First-principles data

Calculations on CaF$_{6}$Si (R-3) with DFT-r2SCAN yield an average volume per atom of 13.5 A^3/atom. With DFT-r2SCAN, we obtain for a (110) slab of B2 CdY a surface energy σ of 1.08 J/m2. With DFT-r2SCAN, we obtain for a (103) slab of Ag$_{2}$AuSr (I4/mmm) (remark: perhaps lowered by a distortion) a surface energy σ of 0.30 J/m2. With DFT-HSE06, we obtain for ordered Mg$_{0.5}$Zn$_{0.5}$Te$_{0.5}$Se$_{0.5}$ (R3m) a calculated minimum direct band gap of 2.45 eV, a mass per unit volume of 4.41 g/cm3 and an energy above the lowest-energy combination of other phases of 26 meV atom⁻¹.